Computed values

Crystal & Space group & Functional & Zero-frequency electronic refractive index & High-frequency dielectric constant ε$_{∞}$ & Index of refraction at 589 nm & Optical birefringence (λ → ∞) & Birefringence at 589 nm & Abbe's number \\
\hline
Cr1 Cs1 H1 O4 & P2$_{1}$/c & r²SCAN shifted to the HSE06 gap & 1.81 & 3.28 & 1.86 & 0.102 & 0.115 & 22 \\
InCrO4F & C2/m & r²SCAN shifted to the HSE06 gap & 1.92 & 3.69 & 2.00 & 0.058 & 0.071 & 16 \\